formula, system, functional, density of electronic states g(E) within roughly 0.4 eV on either side of the Fermi level [states/eV per atom]
D022 niobium trialuminide, "mercury replacing aluminum (site 2 of 2), 1 out of 27", HSEsol, 0.177